When hafnium-site lanthanum (La_Hf) in monoclinic hafnium(IV) oxide (#14) (charge 0, spin 1/2, about C1 symmetry, nucleus: Hf with 7 O at 2.02 to 2.29 Å, 3.89 Å from the atom with the most spin) is calculated with HSE, the Voronoi atomic spin population ρ is 0.005 electrons, the p-orbital spin population in the atom's PAW sphere is 0.001 electrons and the integrated d spin density inside the atomic PAW sphere is 0.002 electrons. When selenium-site fluorine (F_Se) in cristobalite-like germanium(IV) selenide (#122) is calculated with DD-RSH-CAM (remark: this method missed its lab check), the (+/0) charge transition level above the VBM is 1.20 eV, the (+/0) charge transition level below the CBM is 1.68 eV, the (0/-) charge transition level above the VBM is 1.48 eV and the (0/-) charge transition level below the CBM is 1.40 eV. When fluorine in an interstitial position (F_i) in tetragonal perovskite barium metatitanate is calculated with r2SCAN with HSE06 band edges (remark: the perfect host is probably unstable at 0 K; a lower state may be missing; the host's gap is unsure; the carriers probably lie mostly on the host's atoms; the guest may have taken a host atom's site), the (2+/+) charge transition level above the VBM is 0.73 eV and the (2+/+) charge transition level below the CBM is 2.57 eV. When the CN adlayer on Mo/Si-terminated t-MoSi2(110) (1.25 nm² cell) is calculated with rev-vdW-DF2 (remark: not checked against measurements; at best metastable in rev-vdW-DF2), the average formation energy per adsorbate at a coverage of 8.0 nm⁻², relative to gas-phase CH4, NH3 and H2 is 2.69 eV.